Calculated properties

When P42/nmc tetragonal HfO2 containing 6.25% titanium on the metal sites (-1% biaxial strain relative to the polar phase's (111) plane, lowest-energy orientation for this phase, one Hf30Ti2O64 SQS cell) is calculated with r²SCAN+rVV10 (remark: the tetragonal cell is distorted, and is tetragonal only on average), the effective coordination number of Ti is 4.3, the mean bond length of Ti is 1.887 Å, the effective coordination number of Hf is 6.5, the mean bond length of Hf is 2.126 Å, the effective coordination number of O is 3.2 and the mean bond length of O is 2.110 Å.